Simulation summary

optB88-vdW//r²SCAN+rVV10 predicts that the reaction O-H* + SiMe2(NMe2)2 → O-SiMe2(NMe2)* + HNMe2 (SiMe2(NMe2)2 = bis(dimethylamino)dimethylsilane) on TiN(111) ending in a complete oxygen layer at the would-be nitrogen sites, with every third O atom bonded to H (slab cell with a surface area of 0.93 nm²) (remark: r2SCAN+rVV10 missed its lab check on barriers; from a constrained structure, not a true saddle) has an activation barrier relative to the adsorbed state of 1.48 eV and a TS energy relative to separated reactants of 0.16 eV.
scalar-relativistic ωB97M-V gives an isolated pair of neutral K and Sb atoms (lowest electronic state found, relative to the separate atoms) (remark: not checked against measurements) a pair interaction energy at an interatomic distance of 1.2 Å of 80.07 eV, a pair interaction energy at an interatomic distance of 1.3 Å of 55.01 eV, a pair interaction energy at an interatomic distance of 1.4 Å of 37.71 eV, a pair interaction energy at an interatomic distance of 1.5 Å of 25.89 eV, a pair interaction energy at an interatomic distance of 1.6 Å of 17.87 eV and a pair interaction energy at an interatomic distance of 1.8 Å of 8.669 eV.